First-principles data

DFT-PBEsol predicts that perovskite caesium cadmium fluoride has an onset of strong absorption (10 per μm) of 5.417 eV, a reflectance at 589 nm of 6.461 %, a refractive index at 589 nm of 1.682, an extinction coefficient at 589 nm of 0.000, a refractive index at 193 nm of 1.916 and an extinction coefficient at 193 nm of 0.550. DFT (LDA) gives Ge2Si7C [#44] (remark: doubtful: it includes the strain energy of another functional's geometry) an energy of formation of 0.21 eV/atom. DFT (r2SCAN) predicts that SrZrN2 [I-42d] (remark: doubtful: the cell is unstable against strain in DFT) has an elastic constant C11 of 210.4 GPa, an elastic constant C12 of 64.60 GPa, an elastic constant C13 of 78.29 GPa, an elastic constant C33 of 69.36 GPa and an elastic constant C44 of 49.95 GPa. DFT (r2SCAN) gives BaPb [#194] an energy of formation of -0.58 eV/atom. Experimentally, BaPb (Cmcm) has a formation enthalpy of -36 kcal/mol (298 K). hybrid DFT (HSE06) predicts that GeIn4STe6 [#164] (biaxially strained by -3% in the (0001) plane, cell otherwise fixed) has a calculated band gap of 0.00 eV. MACE-MPA-0 (machine-learned potential) predicts that Sn5Ge2Pb3 [#160] (remark: without LO-TO splitting) has a top optical phonon of 180 cm-1. DFT (r2SCAN) predicts that Sr2Zn3Ga4Pb [#115] (ε_[110] = +0.8%, uniaxial) has a lattice constant a of 4.454 Å, a lattice constant c of 11.07 Å, a density of 6.484 g/cm³, a mean distance to the nearest neighbour of 2.750 Å, a shortest distance from Sr to its first shell of neighbours of 3.368 Å and a longest distance from Sr to its first shell of neighbours of 3.986 Å. DFT-PBEsol predicts that Mn2Fe5Al [#139] (remark: doubtful) has a spin polarisation near the Fermi level of 41.46 %. PBEsol+SOC predicts that MgYAu2 [#123] has a density of states within about 0.2 eV of the Fermi level of 0.495 states/eV per atom and a mean Fermi velocity of 6.370 10⁵ m/s. PET-OMat-S+D3(BJ) (machine-learned potential) gives LiAgAlInS4 [I-4] (+1.5% shear strain between [001] and [100]) an energy relative to the unstrained cell of 0.383 meV/atom and a shear stress of 0.386 GPa. DFT-PBEsol gives CrIr3 [#221] a bulk modulus of 349 GPa. DFT (r2SCAN) gives NbWB2 [#1] (P1 chemical order, 55% hetero-pairs) a density of 11.44 g/cm³, a mean distance to the nearest neighbour of 2.106 Å, a lattice constant a of 5.545 Å, a lattice constant b of 5.549 Å and a lattice constant c of 6.464 Å.